We ran DEVSIM, from full matrix elements in PBEsol, on HSE06's bands on ordered Ge0.75Si0.25 (P-4m2) (carriers: holes, level: full, length: 16, thickness: 5, oxide: 1, gates: 2, supply: 0.7, off: -8) (remark: with a gap too narrow to bar tunnelling) and found that its on-current of the p-type transistor is 1115 μA/μm.